With r2SCAN meta-GGA, we obtain for a La2PtSe(10-10) slab (space group R-3m, rhombohedral) (12.0 Å thick layer) a surface energy per unit area of 1.09 J/m². With r2SCAN meta-GGA, we obtain for Zn_{Ni} (5-fold site) in TiNi2Si3 (space group I4/mmm, tetragonal) (1 in every 16 substituted) a ΔE_sub of 2.79 eV. Calculations on a Hf4SnC2Se(11-20) slab (space group P-6m2, hexagonal) (5.0 Å thick layer) with r2SCAN meta-GGA yield an E_vac − EF of 3.55 eV. With DFT (PBEsol), we obtain for Y2RhGa3 (space group P63/mmc, hexagonal) a theoretical band gap of 0.00 eV. Calculations on Ba3FeTa2O9 (space group P-3m1, trigonal) with DFT (PBEsol) yield a bulk modulus K of 156 GPa. With MACE-MPA-0 (machine-learned potential), we obtain for Ag_{Ru} in BaLaRu2Ge2 (space group P4mm, tetragonal) (1 in every 8 substituted) a ΔE_sub of 0.87 eV. With HSE06 hybrid DFT, we obtain for Ir_{W} in HfWSi (space group Pnma, orthorhombic) (1 in every 8 substituted) a ΔE_sub of -0.29 eV. Calculations on Se_{P} in LaYP2 (space group R-3m, rhombohedral) (doped with 7.14% selenium) with r2SCAN-L yield a density of electronic states g(E) within roughly 0.4 eV on either side of the Fermi level of 0.131 states/eV per atom.